Computed values

When the barium strontium oxide Ba<sub>3</sub>SrO<sub>4</sub> in Amm2 is calculated with DFT (PBEsol), the average high-frequency dielectric constant is 3.541 and the n<sub>avg</sub> (long-wavelength limit, mean over directions) is 1.882.
We ran DFT (PBEsol) on a (0 1 0)-oriented Pt<sub>5</sub>NiGeSi<sub>2</sub> surface in Amm2 (17.3 Å slab) and found that its DOS near E<sub>F</sub> (about ±0.2 eV) is 0.286 states/eV per atom.
We ran rVV10 on a (0 1 0)-oriented SnGe<sub>4</sub>Te<sub>5</sub> surface in Cm (6.3 Å slab) and found that its electron affinity (EA) is 4.4 eV.
When Bi<sub>4</sub>Sb<sub>2</sub>Se<sub>9</sub> in C2/m is calculated with HSE06+D3, the alloy formation enthalpy from the P-3m1 parent compounds Bi<sub>2</sub>Se<sub>3</sub> and Sb<sub>2</sub>Se<sub>3</sub> is -4.275 meV per atom.
When Rb<sub>2</sub>SiH<sub>5</sub>F in I4mm is calculated with HSEsol, the computed smallest valence-to-conduction band gap at the same k-point is 4.012 eV.
We ran r2SCAN meta-GGA on a substitutional Se impurity at the P site in GaAl<sub>3</sub>PSb<sub>3</sub> in Amm2 (dopant: Se, 25%) and found that its computed largest spacing between adjacent energy levels near the Fermi level is 0.451 eV and its computed gap between the highest occupied and lowest unoccupied levels is 0.000 eV.
We ran r²SCAN+rVV10 on the calcium lead molybdenum oxide Ca<sub>3</sub>PbMo<sub>2</sub>O<sub>10</sub> in Pmm2 (remark: doubtful: two programs disagree under rev-vdW-DF2) and found that its c-axis length is 7.954 angstrom.
When La<sub>4</sub>Y<sub>6</sub>PdPt<sub>3</sub> intermetallic in P1 is calculated with PET-OMat-S (machine-learned potential), the bulk modulus B<sub>0</sub> is 45 GPa.
We ran DFT (PBEsol) on a (11-20)-oriented Y<sub>3</sub>Sb<sub>2</sub>Se surface in P-3m1 (6.4 Å slab) and found that its computed VBM–CBM gap is 0.0 eV.
When a substitutional Mo impurity at the W site (site 1 of 2) in magnesium tungsten oxide Mg<sub>3</sub>WO<sub>6</sub> in R-3 (substitution level 1/4) is calculated with HSE06 hybrid DFT (remark: doubtful: it includes the strain energy of another functional's geometry), the ΔE<sub>sub</sub> is 1.1 eV.
We ran SevenNet-0 (machine-learned potential) on the zirconium titanium germanide Zr<sub>2</sub>TiGe<sub>2</sub> in P4/mbm and found that its volume per atom is 19 Å³/atom.
When a neutral Te vacancy in Sc6CuTe2 in P-62m (27-atom cell) is calculated with r2SCAN meta-GGA, the DOS near E<sub>F</sub> (about ±0.4 eV) is 1.126 states/eV per atom.
We ran mBJ on Sn<sub>2</sub>SiSe<sub>2</sub>S<sub>2</sub> in Cm (remark: doubtful: the cells may differ in a second way, such as a distortion that only some of them made, so their differences needn't come from the stated change) and found that its harmonic mean of the directional hole effective masses is 0.538 m_e.
We ran SOGGA on Sc2IrPt3 in R-3m and found that its volume per atom is 17 Å³/atom.
We ran HSE06 hybrid DFT on neutral As on the Mg site (12-fold site) in magnesium palladium arsenide MgPd<sub>4</sub>As<sub>2</sub> in P1 (28-atom simulation cell) and found that its DOS near E<sub>F</sub> (about ±0.4 eV) is 0.313 states/eV per atom.
When I substituting for Se in a sheet of PtSSe (1 in 12) is calculated with r²SCAN+SOC (remark: doubtful), the vacuum work function is 5.2 eV.
When BeZn<sub>2</sub>TeSe<sub>2</sub> in Cm is calculated with HSE06 hybrid DFT, the Debye temperature Θ<sub>D</sub> from the average sound velocity is 292.8 K.
We ran DFT (PBEsol) on the (1 1 0) surface plane of Pt<sub>5</sub>Au<sub>4</sub> intermetallic in I4/mmm (12.0 Å slab) and found that its E<sub>surf</sub> is 1.6 J/m^2.
We ran PBEsol+SOC on the (0 0 1) surface plane of plutonium monosilicide (PuSi) in Pnma (5.6 Å slab) and found that its E<sub>surf</sub> is 1.6 J/m^2.
We ran HSE06 hybrid DFT on Al substituting for Zn (site 1 of 3) in Hg2Zn5Te7 in I-4m2 (1 in 10) and found that its computed largest spacing between adjacent energy levels near the Fermi level is 0.789 eV and its computed gap between the highest occupied and lowest unoccupied levels is 0.000 eV.
When BeOsSi in I4mm is calculated with HSE03, the computed smallest valence-to-conduction band gap at the same k-point is 2.171 eV and the harmonic mean of the directional hole effective masses is 0.295 m_e.
When the (110) surface of TaNi5 in C2/m (12.8 Å film) is calculated with r2SCAN meta-GGA, the E<sub>surf</sub> is 2.8 J/m^2.
We ran GW (G0W0@r²SCAN) on a substitutional Mn impurity at the Ni site in 2H-barium nickelate (substitution level 1/12) and found that its computed largest spacing between adjacent energy levels near the Fermi level is 3.096 eV and its computed gap between the highest occupied and lowest unoccupied levels is 3.096 eV.
When Pb substituting for In (site 4 of 4) in AuAgIn in P3m1 (1 in 16) is calculated with r²SCAN+SOC, the DOS near E<sub>F</sub> (about ±0.4 eV) is 0.282 states/eV per atom.